compound & symmetry & system & functional & remark & result \\
\hline
Sc6RuBi2 & P-62m & neutral Sc vacancy (12-fold site), 27-atom cell & DFT-r2SCAN & - & DOS near EF (about ±0.4 eV) 0.854 states/eV per atom \\
ordered Ta0.5Nb0.5NiSi2 & P4mm, No. 99 & - & DFT-PBEsol & - & V/N 13 Å³ per atom \\
La4Se3Sn & I4/mmm, No. 139 & substitutional Sb on the Sn site, on 1 of 4 sublattice sites & DFT-r2SCAN & - & DOS near EF (about ±0.4 eV) 0.497 states/eV per atom \\
BiSb3Sn2Te8 & Cm, No. 8 & neutral Te self-interstitial, relative to the pure elements, supercell of 42 atoms & DFT-r2SCAN & doubtful: it includes the strain energy of another functional's geometry & E_form 1.6 eV \\
FeCoNi2 & P-3m1 & (10-10) surface, 8.5 Å film & DFT-r2SCAN & doubtful: it includes the strain energy of another functional's geometry & surface energy γ 2.3 J m⁻² \\
Ca5Cu2Cd & Fmmm & Al substituting for Cd, 1 in 4 & r2SCAN-L & - & DOS near EF (about ±0.4 eV) 0.693 states/eV per atom \\
RhAsP & P21 & (001) surface, 13.7 Å film & DFT-HSE06 & - & calculated bandgap 0.0 eV \\
Bi2CaSn2 & P21/m, No. 11 & - & DFT-r2SCAN & - & DOS near EF (about ±0.4 eV) 0.396 states/eV per atom \\
AlCoNb & Amm2, No. 38 & neutral Nb vacancy (next to 5 Al, 7 Co and 4 Nb), 36-site supercell & DFT-HSE06 & - & DOS near EF (about ±0.4 eV) 0.583 states/eV per atom \\
LiGaS2 & I-42d & - & DFT-r2SCAN & - & Debye temperature from elastic constants 348.1 K \\
ordered GaAs0.125Sb0.875 & Amm2, No. 38 & neutral As self-interstitial, 32-site supercell & DFT-PBEsol & - & calculated energy gap between occupied and unoccupied states 0.000 eV \\
AsScSr & I4/mmm, No. 139 & (100) surface plane, thickness t = 4.4 Å & r2SCAN+SOC & - & calculated bandgap 0.0 eV \\
SrNi2F6 & P-31m & (11-20) surface, 10.4 Å film & WC & doubtful: it includes the strain energy of another functional's geometry & surface energy γ 0.8 J m⁻² \\
CrCu2Ni9 & P4/mmm, No. 123 & neutral Ni-on-Cr antisite defect, relative to the pure elements, supercell of 48 atoms & BEEF-vdW & doubtful: it includes the strain energy of another functional's geometry & E_form 0.1 eV \\
ordered Ga0.4Al0.6Sb0.8P0.2 & Cm, No. 8 & - & DFT-PBEsol & - & hole effective mass (harmonic mean over directions) 0.126 m₀; mixing enthalpy with respect to Cm Ga2Al3Sb5 and Cm Ga2Al3P5 33.34 meV/atom \\
L12 Pd3Sn & - & substitutional Rh on the Pd site, on 1 of 24 sublattice sites & DFT-HSE06 & - & calculated energy gap between occupied and unoccupied states 0.000 eV \\